Simulation summary

## HfTe (Pnma, no. 62)
optB88-vdW results
volume: 24.5 Å³/atom

## LaSeCl (Pnma, no. 62)
HISS+SOC results
volume: 25.2 Å³/atom

## Cu₂ZnSrAs₂ (P3̄m1, no. 164)
PBEsol results
volume: 17.8 Å³/atom

## SrBaTe₂ (P4/mmm, no. 123)
r2SCAN results
volume: 41.1 Å³/atom